Computed values

Within rev-vdW-DF2, an ordered monolayer of the sulfonic acid C12H26O3S (R-SO3H → RSO3* + H*, R = dodecyl, H* on a surface anion) on unpassivated (110) face of rutile-structured SnO<sub>2</sub> (areal density 4.66 nm⁻², 2-molecule supercell) (remark: not checked against measurements; sensitive to the slab's thickness; not every molecule is bonded to the surface) is found to have a reaction energy per molecule relative to the uncoated surface and gas-phase molecules (negative = favorable) of -3.00 eV and a reaction energy per unit area relative to the uncoated surface and gas-phase molecules (negative = favorable) of -14.0 eV/nm². An ordered monolayer of the alkene C13H27N (Si-H* + R-CH=CH2 → Si-CH2CH2R*, R = 11-aminoundecyl) on H/Si(111) (1 ML, on-top sites) (areal density 3.91 nm⁻², 2-molecule supercell) was studied in BEEF-vdW on rev-vdW-DF2 geometries (remark: not checked against measurements), where its reaction energy per molecule relative to the uncoated surface and gas-phase molecules (negative = favorable) equals -1.77 eV. An ordered monolayer of the phosphonic acid C11H23O3P (R-PO(OH)2 → RPO3H* + H*, R = undec-10-enyl, H* on a surface anion) on unpassivated (110) face of rutile-structured TiO<sub>2</sub> (areal density 5.23 nm⁻², 2-molecule supercell) was studied in rev-vdW-DF2 (remark: not checked against measurements; sensitive to the slab's thickness; not every molecule is bonded to the surface; protons moved, so the layer isn't quite the equation's product), where its reaction energy per molecule relative to the uncoated surface and gas-phase molecules (negative = favorable) equals -2.65 eV and its reaction energy per unit area relative to the uncoated surface and gas-phase molecules (negative = favorable) equals -13.8 eV/nm². An ordered monolayer of the carboxylic acid C12H24O3 (R-COOH → RCOO* + H*, R = 11-hydroxyundecyl, H* on a surface anion) on unmodified HfO<sub>2</sub>(001) in the monoclinic phase (areal density 3.79 nm⁻², 1-molecule supercell) was studied in BEEF-vdW on rev-vdW-DF2 geometries (remark: not checked against measurements; the surface may rebuild to a lower form; includes a rearrangement of the surface), where its reaction energy per molecule relative to the uncoated surface and gas-phase molecules (negative = favorable) equals -2.44 eV.